Computed values

| Formula | Symmetry | System | Method | Remark | VBM depth below vacuum [eV] |
|---|---|---|---|---|---|
| Pb3CdSeTe3 | Amm2 | (010) surface, 22.0 Å film | HISS | - | 5.01 |
| tetragonal InBN2(110) surface | I-42d | slab thickness = 7.9 Å | DFT-LDA | - | 5.34 |
| tetragonal Al3Ga2Sb5(100) surface | I-4m2 | slab thickness = 4.3 Å | HISS | - | 5.68 |
| hexagonal TeAsCl | P63mc | free-standing 2D crystal, 1-layer slab | rVV10 | doubtful | 7.29 |
| monoclinic ZnCa2NAs(010) surface | P21/m | slab thickness = 7.6 Å | GGA-PBEsol | - | 3.80 |
| orthorhombic bismuth orthoniobate(110) surface | Cmc21 | slab thickness = 11.3 Å | r²SCAN | - | 6.71 |
| cubic SiSn(110) surface | I213 | 10.1 Å layer with hydrogen surface passivation | HSE | - | 4.67 |
| monoclinic GaKSe2(001) surface | C2/c | slab thickness = 5.4 Å | r2SCAN+rVV10 | - | 5.35 |
| MgPb6S7 | C2/m | (100) surface, 12.9 Å film | r²SCAN | - | 4.69 |
| monoclinic Cd3MgTe4(010) surface | Cm | slab thickness = 9.2 Å | r²SCAN | - | 5.80 |
| Mg2V3O8 | C2/m | (100) surface, 9.8 Å film | HISS | doubtful: this k-mesh is coarse for a metal | 5.62 |
| orthorhombic Al2InAs3(100) surface | Pmn21 | slab thickness = 6.2 Å | GGA-PBEsol | - | 5.28 |